We ran ωB97M-V//ωB97X-D3(BJ) on the gas-phase dissociation HfF3(NH2)⁺ → HfF2(NH2)⁺ + F (remark: not checked against measurements) and found that its ΔE of dissociation at 0 K is 4.10 eV.

We ran ωB97M-V//ωB97X-D3(BJ) on cleavage of free SnCl2I2⁺ into SnCl2I and I with the charge retained on the I fragment (remark: not checked against measurements) and found that its ΔE of dissociation at 0 K is 2.93 eV.

When the gas-phase dissociation Hacnac⁻ → CH3NHC(CH2)CHC(O)CH3 + H⁻ (parent molecule: 4-methylamino-3-penten-2-one) is calculated with ωB97M-V//ωB97X-D3(BJ) (remark: not checked against measurements; more diffuse functions might bind the anion more; the ion is at best metastable; a dipole-bound anion wouldn't show in this basis), the ΔE of dissociation at 0 K is 2.68 eV.

When the Mo(CO)3⁻ + NH3 dissociation channel of gas-phase Mo(CO)3(NH3)⁻ is calculated with ωB97M-V//ωB97X-D3(BJ) (remark: not checked against measurements), the ΔE of dissociation at 0 K is 0.77 eV.

We ran ωB97M-V//ωB97X-D3(BJ) on the reaction MgI2⁺(g) → MgI⁺(g) + I(g) (remark: not checked against measurements) and found that its ΔE of dissociation at 0 K is 1.13 eV.

When the gas-phase dissociation SiPh(OMe)2⁻ → SiPh(OMe) + OCH3⁻ is calculated with ωB97M-V//ωB97X-D3(BJ) (remark: not checked against measurements), the ΔE of dissociation at 0 K is 3.16 eV.

We ran ωB97M-V//ωB97X-D3(BJ) on the dissociation of BaI⁺ into Ba and I⁺ in the gas phase (remark: not checked against measurements; the ion may have a lower form) and found that its ΔE of dissociation at 0 K is 8.44 eV.

When the gas-phase dissociation TeEtCl⁺ → TeCl + C2H5⁺ is calculated with ωB97M-V//ωB97X-D3(BJ) (remark: not checked against measurements), the ΔE of dissociation at 0 K is 1.94 eV.

When the gas-phase reaction AlOI⁻ → AlO + I⁻ is calculated with ωB97M-V//ωB97X-D3(BJ) (remark: not checked against measurements), the ΔE of dissociation at 0 K is 1.72 eV.

When the gas-phase dissociation HfF3Cl⁺ → HfF2Cl⁺ + F is calculated with ωB97M-V//ωB97X-D3(BJ) (remark: not checked against measurements), the ΔE of dissociation at 0 K is 2.78 eV.

When the gas-phase dissociation GeMe(NH2)3⁺ → GeMe(NH2)2 + NH2⁺ is calculated with ωB97M-V//ωB97X-D3(BJ) (remark: not checked against measurements), the ΔE of dissociation at 0 K is 6.48 eV.

We ran ωB97M-V//ωB97X-D3(BJ) on the gas-phase dissociation MoO2Cl2(py)⁺ (rearranged) → MoOCl2(py)⁺ + O (py: pyridine) (remark: not checked against measurements) and found that its ΔE of dissociation at 0 K is 3.19 eV.